| crystal | space group | functional | mean distance from In to its 3 nearest neighbours [Å] | mean distance from Al to its 3 nearest neighbours [Å] |
|---|---|---|---|---|
| AlInB6N4P4 | Pm | r²SCAN+D3(BJ) | 2.075 | 1.951 |